Calculated properties

Calculations on the 193Ir Mössbauer spectrum of Sc$_{4}$Ir$_{2}$PtZn (R$\bar{3}$m) with DFT (r2SCAN) yield an Ir Mössbauer ΔE$_{Q}$ of -0.04 mm/s, an electric field gradient V$_{zz}$ at Ir of -0.25 ×10²¹ V/m² and an EFG asymmetry parameter η at the Ir site of 0.00.